crystal, space group, case, functional, remark, result
LaNi2O4, C2/c, "point defect Y_La, 1 out of 4", PBEsol, doubtful: it relaxed to a cell whose proportions differ from the given one's by over 8%, substitution energy -0.42 eV
Y2Fe3Si, P63/mmc, -, PET-OMat-S (machine-learned potential), -, shear modulus (Hill average) 52.61 GPa; Young's modulus (Hill average) 129.2 GPa; elastic constant C11 163.2 GPa; elastic constant C12 40.42 GPa; elastic constant C13 39.64 GPa; elastic constant C33 148.5 GPa